Computed values

Task: estimate the HSE06 ΔSCF on r2SCAN+rVV10 geometries result for a Se atom (in HSe; bonded to H, and to Zr of the surface; accepting 2 H bonds from O) of reacted H2Se (split into HSe (on Zr) and H (on O)) on monoclinic ZrO2(-111) hydroxylated to 4.5 bridged OH groups/nm² (coverage 0.75 per nm²) (remark: not checked against measurements; other products may be lower).
Answer: Se 3d5/2 CLS relative to Se coordinated to 2 H in an isolated H2Se molecule -3.61 eV